crystal  system  theory  remark  zinc-67 quadrupolar coupling C_Q [MHz]
a-InGaZnO4 obtained at a quenching rate of 270 K ps⁻¹  Zn atom (bonded to 5 O; to 4 O without the defect; 3.70 Å from the defect) at an O vacancy (charge +2; the missing O was bonded to 1 In and 2 Ga; nearest metals Ga at 1.6 Å, Ga at 2.1 Å, In at 2.3 Å, In at 3.3 Å and Zn at 3.6 Å)  LAK on r²SCAN geometries  such values missed their lab check; a learned potential made the glass; includes a lasting rearrangement of the glass  26.5
a-InGaZnO (In:Ga:Zn = 1:1:4)  Zn atom (bonded to 5 O; 3.63 Å from the defect) at an O vacancy (charge +2; the missing O was bonded to 2 In, 1 Ga and 1 Zn; nearest metals In at 1.9 Å, Zn at 2.0 Å, Ga at 2.4 Å, In at 2.6 Å and Zn at 3.2 Å)  LAK on r²SCAN geometries  such values missed their lab check; a learned potential made the glass  23.2